Computed values

- Si dangling bond (backed by two Si and one O) with added O near the interface of HfO2/SiO2 on Si(001), d = 0.6 Å into Si, interface 1: upper Si(001)/SiO₂: HSE06 (remark: one site in one model; shallow levels aren't counted; a lower structure may be missing; the passivant also bonds to other atoms; the defect moves or rebonds away from this site) ground-state charge state in the p-type limit (EF at the Si VBM) 1 e, q(EF = EC), Si -1 e
- O_i near the SiO₂/Si(001) interface in model 2, 5.7 Å from interface 2 on the a-SiO₂ side, q = 0: 1 O + 1 Si neighbours, q = -2: 2 Si neighbours: TASK (remark: one site in one model; shallow levels aren't counted) ground-state charge state in the p-type limit (EF at the Si VBM) 0.00 e, q(EF = EC), Si -2 e